Calculated properties

Compound & Functional & Remark & Result \\
\hline
CH3C(CH2)(CH3)N(a) → CH3C(CH3)N(a) + CH2(a) on the molybdenum (111) surface & harmonic transition-state theory on r²SCAN+rVV10//rev-vdW-DF2 & the same calculation in rev-vdW-DF2 missed its lab check on barriers & log10 of the forward rate coefficient in s⁻¹ at 200 °C 5.4; log10 of the forward rate coefficient in s⁻¹ at 300 °C 6.8; log10 of the forward rate coefficient in s⁻¹ at 400 °C 7.8; 300 °C reverse rate constant per site at unit coverages, log10(k/s⁻¹) 4.6 \\
surface decomposition of CH2CH* to C2H2* + H* on the Si termination of Mo3Si(110) & harmonic transition-state theory on RPBE//rev-vdW-DF2 & - & log10 of the forward rate coefficient in s⁻¹ at 200 °C 5.8; log10 of the forward rate coefficient in s⁻¹ at 300 °C 7.1; log10 of the forward rate coefficient in s⁻¹ at 400 °C 8.0; 300 °C reverse rate constant per site at unit coverages, log10(k/s⁻¹) 10.3 \\
RuH2* + H* → RuH* + H2* step on the (0001) surface of Ru & harmonic transition-state theory on r²SCAN+rVV10//rev-vdW-DF2 & the same calculation in rev-vdW-DF2 missed its lab check on barriers & base-10 logarithm of the per-site forward rate constant in s⁻¹ at 200 °C and unit coverages 2.8; base-10 logarithm of the per-site forward rate constant in s⁻¹ at 300 °C and unit coverages 4.9; base-10 logarithm of the per-site forward rate constant in s⁻¹ at 400 °C and unit coverages 6.4; 300 °C reverse rate constant per site at unit coverages, log10(k/s⁻¹) 9.9 \\
the reaction C2H2* → CHC* + H* on Al/Rh-terminated RhAl(110) & harmonic transition-state theory on RPBE//rev-vdW-DF2 & - & log10 of the forward rate coefficient in s⁻¹ at 200 °C -0.7; log10 of the forward rate coefficient in s⁻¹ at 300 °C 1.9; log10 of the forward rate coefficient in s⁻¹ at 400 °C 3.8; 300 °C reverse rate constant per site at unit coverages, log10(k/s⁻¹) 5.1; log10 of the reactive sticking probability at 300 °C -0.7 \\
Al(N(CH3)2)2Cl(ad) → Al(N(CH3)2)2(ad) + Cl(ad) on Al3Ti(110) (Al-terminated) & harmonic transition-state theory on optB88-vdW//rev-vdW-DF2 & the same calculation in rev-vdW-DF2 missed its lab check on barriers & log10 of the forward rate coefficient in s⁻¹ at 200 °C 8.5; log10 of the forward rate coefficient in s⁻¹ at 300 °C 9.3; log10 of the forward rate coefficient in s⁻¹ at 400 °C 9.8; 300 °C reverse rate constant per site at unit coverages, log10(k/s⁻¹) 11.4; log10 of the reactive sticking probability at 300 °C 0.0 \\
CHCHC(a) → CHC(a) + CH(a) on the iridium (111) surface & harmonic transition-state theory on r²SCAN+rVV10//rev-vdW-DF2 & the same calculation in rev-vdW-DF2 missed its lab check on barriers & log10 of the forward rate coefficient in s⁻¹ at 200 °C 0.2; log10 of the forward rate coefficient in s⁻¹ at 300 °C 2.5; log10 of the forward rate coefficient in s⁻¹ at 400 °C 4.1; 300 °C reverse rate constant per site at unit coverages, log10(k/s⁻¹) 0.7 \\
CH3F* dissociation to CH3* and F* on the Mo/N termination of β-Mo2N(001) & harmonic transition-state theory on rev-vdW-DF2 & this method missed its lab check on barriers & log10 of the forward rate coefficient in s⁻¹ at 200 °C 5.5; log10 of the forward rate coefficient in s⁻¹ at 300 °C 6.5; log10 of the forward rate coefficient in s⁻¹ at 400 °C 7.3; 300 °C reverse rate constant per site at unit coverages, log10(k/s⁻¹) -9.9; log10 of the reactive sticking probability at 300 °C -4.7 \\
the reaction SiN(CH3)2* + H* → HN(CH3)2* + Si* on Si-terminated TiSi(210) (axes b < c < a) & harmonic transition-state theory on optB88-vdW//rev-vdW-DF2 & the same calculation in rev-vdW-DF2 missed its lab check on barriers; the saddle is only one stage's, and another may be higher; DFT didn't follow the whole path & base-10 logarithm of the per-site forward rate constant in s⁻¹ at 200 °C and unit coverages 0.3; base-10 logarithm of the per-site forward rate constant in s⁻¹ at 300 °C and unit coverages 2.6; base-10 logarithm of the per-site forward rate constant in s⁻¹ at 400 °C and unit coverages 4.2; 300 °C reverse rate constant per site at unit coverages, log10(k/s⁻¹) 3.3 \\